CoPd2Al3 (P4/mmm, #123) / WC / electronic density of states near the Fermi level (within about 0.4 eV) 0.421 states/eV per atom / spin polarisation in the vicinity of the Fermi level 4.47 % / max. atomic spin moment m_s 0.463 Bohr magnetons
Ti2WAl9 (Fmmm, #69) / r2SCAN+D3(BJ) / electronic density of states near the Fermi level (within about 0.4 eV) 0.271 states/eV per atom